Simulation summary

Calculations on Ta((CH3)3CN)(N(CH3)2)(NH3) adsorbed on N-terminated ε-TaN(10-11) with rev-vdW-DF2 (remark: this method missed its lab check) yield a formation energy w.r.t. Ta(s) + CH₄(g) + NH₃(g) + H₂(g) of 0.33 eV.
With HSE06 (relaxed in HSE06), we obtain for interstitial O in amorphous InGaZnO4 (at a site where it rests at charge 0 as a peroxide ion, with O bonded to Ga at 2.05 Å, and O bonded to In at 2.15 Å, In at 2.21 Å, In at 2.65 Å, Fermi level at the conduction band minimum, against ½O2) (remark: a learned potential made the glass; not checked against measurements, and a related check on crystals missed; one site in one model) a ΔEf (charge 0) of 1.03 eV, a ΔEf (charge -1) of 0.57 eV and a ΔEf (charge -2) of -0.48 eV.